DFT results

Task: estimate the DFT (PBE) result for HfZrS4 (space group P21/m).
Answer: mean distance between the sulfur site and the 2 closest atoms 2.594 Å

Task: estimate the DFT-LDA result for La2GaAlS6 (space group C2/m).
Answer: mean distance between the sulfur site and the 2 closest atoms 2.388 Å